Computed values

compound  symmetry  case  functional  maximum S²σ/τ at 300 K [×10¹⁰ W/(m K² s)]  maximum S²σ/τ at 600 K [×10¹⁰ W/(m K² s)]  maximum S²σ/τ at 900 K [×10¹⁰ W/(m K² s)]
ZnAl2Se4  I-4  electrons  r2SCAN with spin–orbit coupling  8.3  28  54